Simulation summary

Calculations on Co6Zr3Ge2 in Im-3m, no. 229 with DFT-r2SCAN yield a mean Bader basin volume (Zr) of 15.9 Å³, a mean Bader basin volume (Co) of 12.6 Å³ and a mean Bader basin volume (Ge) of 17.6 Å³. Calculations on Ga2Ag2Ba in I4/mmm, no. 139 with DFT-r2SCAN yield a mean Bader basin volume (Ba) of 26.4 Å³, a mean Bader basin volume (Ag) of 23.7 Å³ and a mean Bader basin volume (Ga) of 21.7 Å³.